H–Si–CH2–Si(O)–PH2 dimers at −1% strain was studied in VASP (PBE, half hole), where its O 1s core-level shift equals -1.41 eV and its 2p core-level shift (CLS) of the left silicon atom equals 0.52 eV.
Within DFT (r2SCAN), copper iodide (space group R3m, #160) is found to have a density of 5.83 g/cm^3, an energy relative to the most stable decomposition products of 30 meV per atom and a cohesive energy E_c of 2.76 eV per atom. Experimentally, CuI (F-43m) has a cohesive energy of 125 kcal/mol, or 2.71 eV per atom (thermochemical cycle). Experimentally, CuI (phase not stated) has a density of 5.67 g/cm³ (cubic crystals).
Within DFT (r2SCAN), the (10-10) surface of La2Cu3As3 (space group P6322) is found to have a surface energy of 0.7 J m-2.
Y2Ni2I (space group P63/mmc, #194) was studied in DFT (r2SCAN), where its volume per atom equals 23 Å^3/atom.
zinc arsenate (space group P21/c, #14) was studied in DFT (r2SCAN), where its density equals 4.58 g/cm^3, its energy relative to the most stable decomposition products equals 6 meV per atom and its cohesive energy E_c equals 4.05 eV per atom. Measurements on Zn3(AsO4)2 (phase not stated) find a density of 4.913 g/cm³ (288 K).
Within r2SCAN-D4, Zn-based ZIF with Cl at ring position 2 and N at ring positions 4 and 5 is found to have a bulk modulus under hydrostatic strain of 10.4 GPa and a largest pore cavity diameter d_LCD of 10.6 Å.
The (001) surface plane of copper aluminum ditelluride (space group P-4m2, #115) was studied in r2SCAN+rVV10, where its semilocal ionization energy equals 4.58 eV and its electron affinity (semilocal DFT) equals 3.43 eV.
Within DFT (r2SCAN), TlMoO2(PO4) (space group Fddd, #70) is found to have a heat of formation of -2.1 eV per atom.